GGA-PBEsol gives a neutral Te vacancy (site 1 of 4) in RbSc5Te8 (space group C2/m) (28-atom cell) (remark: doubtful: it relaxed to a cell whose proportions differ from the given one's by over 8%) a net spin moment of the cell of 1.308 μB and a largest spin moment on one atom of 0.137 μB.
GGA-PBEsol gives Co substituting for Ga in Ga2S2Te (space group I41md) (1 in 16) a net spin moment of the cell of 2 μB and a largest spin moment on one atom of 1.403 μB.
r²SCAN predicts that Li incorporated on the Ag sublattice in Co<sub>2</sub>NiAg (space group No. 139) (1 in 9) (remark: doubtful) has a net spin moment of the cell of 39.9 μB.
r²SCAN+rVV10 predicts that Pt incorporated on the Ni sublattice in Ca<sub>2</sub>NiWO<sub>6</sub> (space group No. 14) (1 in 4) has a net spin moment of the cell of 6 μB and a largest spin moment on one atom of 1.679 μB.